Calculated properties

| formula | system | method | remark | change in transition-state energy from the clean surface, with both energies relative to the gas [eV] |
|---|---|---|---|---|
| reaction AlI* → Al* + I* on Al-terminated Al3Ta(110) precovered with 17.2 Al per nm² | 1.4 nm² cell | optB88-vdW//rev-vdW-DF2 | the same calculation in rev-vdW-DF2 missed its lab check on clean surfaces' barriers; the surface itself rearranges; the clean surface's value is doubtful | 0.16 |
| reaction Ir(CH2CHCHCH2)(Cp)* → Ir(CH2CHCCH2)(Cp)* + H* on Ir(211) precovered with 5.5 H per nm² | 1.82 nm² cell | optB88-vdW//rev-vdW-DF2 | the same calculation in rev-vdW-DF2 missed its lab check on clean surfaces' barriers; the clean surface was searched harder than the layer; it binds differently on the clean surface | 1.67 |
| reaction Rh(acac)(cod)* → Rh(acac)* + cod* on Rh(111) precovered with 5.1 H per nm² | 1.57 nm² cell, acac: acetylacetonate, cod: 1,5-cyclooctadiene | optB88-vdW//rev-vdW-DF2 | the same calculation in rev-vdW-DF2 missed its lab check on clean surfaces' barriers; the clean surface's value is doubtful; only an estimate, as no saddle converged; it binds differently on the clean surface | 0.20 |
| reaction HI* → H* + I* on Mo(110) precovered with 2.3 (Cp) per nm² | 1.75 nm² cell | optB88-vdW//rev-vdW-DF2 | the same calculation in rev-vdW-DF2 missed its lab check on clean surfaces' barriers; the clean surface was searched harder than the layer; the saddle is mainly another motion than the bond's breaking; the clean surface's cell may differ in width; the clean surface's value is doubtful | 0.00 |
| reaction Ru(cymene)(tmm)* + O* → Ru(tmm)* + cyclo[C(CH(CH3)2)CH(O)CHC(CH3)CHCH]* on Ru(0001) precovered with 7.5 O per nm² | 1.59 nm² cell, cymene: p-cymene, tmm: trimethylenemethane | optB88-vdW//rev-vdW-DF2 | the same calculation in rev-vdW-DF2 missed its lab check on clean surfaces' barriers; the clean surface's value is doubtful; only an estimate, as no saddle converged; the clean surface's cell may differ in width; it binds differently on the clean surface | 1.07 |
| Si3H8* → SiH3SiHSiH3* + H* on Si-terminated NiSi2(111) with 15.6 Si/nm² preadsorbed | 1.15 nm² cell | optB88-vdW//rev-vdW-DF2 | the same calculation in rev-vdW-DF2 missed its lab check on clean surfaces' barriers; it binds differently on the clean surface | 0.28 |
| reaction Ru(Me-amd)2(CO)2* → Ru(Me-amd)2(CO)* + CO* on Al-terminated RuAl(100) precovered with 4.3 C2H5 per nm² | 1.61 nm² cell, Me-amd: N,N'-dimethylacetamidinate | RPBE//rev-vdW-DF2 | it binds differently on the clean surface | 4.51 |
| reaction Co(CO)3(NO)* → Co(CO)3* + NO* on the Al/Co termination of CoAl(110) precovered by CH3 at 4.4 per nm² | 0.91 nm² cell | r²SCAN+rVV10//rev-vdW-DF2 | the same calculation in rev-vdW-DF2 missed its lab check on clean surfaces' barriers; the barrier may be too high, as the path starts above the reactants' lowest state; the saddle has no imaginary mode on a rigid slab; the energy of spin polarization is rev-vdW-DF2's; the layer rearranges into a higher form than its reference, and a lower one may exist; the slab's lower magnetic state isn't used; the clean surface's value is doubtful | 1.16 |
| the reaction NiCp2* → Ni(Cp)* + (Cp)* on Ni/Si-terminated NiSi(111) precovered with 7.8 Ni per nm² | 1.54 nm² cell | r²SCAN+rVV10//rev-vdW-DF2 | the same calculation in rev-vdW-DF2 missed its lab check on clean surfaces' barriers; it binds differently on the clean surface; the clean surface's value is doubtful | -3.01 |
| reaction SiH3N(CH3)2* → N(CH3)2* + SiH3* on Si-terminated tetragonal MoSi2(112) precovered with 3.6 (Cp) per nm² | 1.65 nm² cell | r²SCAN+rVV10//rev-vdW-DF2 | the same calculation in rev-vdW-DF2 missed its lab check on clean surfaces' barriers; the layer rearranges into a higher form than its reference, and a lower one may exist; the search may have missed a lower arrangement of the layer; it binds differently on the clean surface; the clean surface's cell may differ in width | 1.91 |
| the reaction SiHCl3* → SiCl3* + H* on Si-terminated NbSi2(10-12) precovered with 16.3 F per nm² | 1.53 nm² cell | rev-vdW-DF2 | this method missed its lab check on clean surfaces' barriers; the layer has a lower arrangement that the search missed; the barrier may be too high, as the path starts above the reactants' lowest state; the surface itself rearranges; the layer rearranges into a higher form than its reference, and a lower one may exist; may include a further rebuilding of the surface; the clean surface's value is doubtful | 3.40 |
| reaction AlH(CH3)2* → AlH(CH3)* + CH3* on Al/Ni-terminated NiAl(110) precovered with 1.2 iPr-amd per nm² | 1.64 nm² cell, iPr-amd: N,N'-diisopropylacetamidinate | r²SCAN+rVV10//rev-vdW-DF2 | the same calculation in rev-vdW-DF2 missed its lab check on clean surfaces' barriers; the clean surface's cell may differ in width | 0.18 |
| Si2H6* → SiH3SiH2* + H* step on Co/Si-terminated CoSi(100) carrying 1.3 preadsorbed N,N'-diisopropylacetamidinate (iPr-amd) ligands per nm² | 1.56 nm² cell, iPr-amd: N,N'-diisopropylacetamidinate | rev-vdW-DF2 | this method missed its lab check on clean surfaces' barriers; the clean surface's cell may differ in width | 0.28 |
| reaction SiH3N(CH3)2* → SiH2N(CH3)2* + H* on Si-terminated PtSi(011) (axes b < a < c) precovered with 3.8 PF3 per nm² | 1.58 nm² cell | optB88-vdW//rev-vdW-DF2 | the same calculation in rev-vdW-DF2 missed its lab check on clean surfaces' barriers; counts from the reactant's rearranged layer | 0.48 |
| decomposition of Ti(CH3)Cl3* into Ti(CH3)Cl2* and Cl* over Si-terminated C54 TiSi2(111) with CH3 preadsorbed at 8.8 × 10¹⁴ cm⁻² | 1.36 nm² cell | rev-vdW-DF2 | this method missed its lab check on clean surfaces' barriers; the barrier may be too high, as the path starts above the reactants' lowest state; the surface itself rearranges; the layer rearranges into a higher form than its reference, and a lower one may exist; may include a further rebuilding of the surface; it binds differently on the clean surface | 1.89 |
| SiH3N(CH3)2* → N(CH3)2* + SiH3* on Si/CoSi2(111) (Si-terminated substrate, 16.1 added Si/nm²) | 1.12 nm² cell | RPBE//rev-vdW-DF2 | the clean surface's value is doubtful | 0.05 |